First-principles data

1. loss of one H atom from adsorbed HCO to the surface, forming CO* and H*, on Si-terminated TaSi₂(101̄2): RPBE//rev-vdW-DF2 (remark: the surface itself rearranges) activation barrier relative to the adsorbed reactant 0.82 eV
2. reaction SiH* → H* + Si* on Sc/Si-terminated ScSi(010) (axes c < a < b): rev-vdW-DF2 (remark: this method missed its lab check; the program warned about an electronic state) activation barrier relative to the adsorbed reactant 0.40 eV